First-principles data

crystal & symmetry & system & theory & energy of formation [eV per atom] \\
\hline
TbNiAl & P$\bar{6}$2m & - & r2SCAN meta-GGA & -0.6 \\
Fe$_{7}$Ge$_{3}$ & C2/m & - & r2SCAN meta-GGA & 0.0 \\
W$_{17}$O$_{47}$ & P2/m & - & r2SCAN meta-GGA & -2.3 \\
CuSbS & Pnma & - & r2SCAN meta-GGA & -0.2 \\
BeHgTe2 & I-42d & - & r2SCAN+rVV10 & -0.3 \\
W$_{2}$Mo & I4/mmm & - & r2SCAN meta-GGA & 0.0 \\
Bi2Os2O7 & Fd-3m & no spin & r2SCAN meta-GGA & -1.1 \\
TmY$_{3}$Bi$_{8}$Ta$_{4}$O$_{28}$ & P2/m & - & r2SCAN meta-GGA & -2.5 \\